DFT results

Hg3ZnSTeSe2 (Amm2); Stillinger-Weber (force field); lowest optical phonon at the zone centre (negative if imaginary) 43.97 cm⁻¹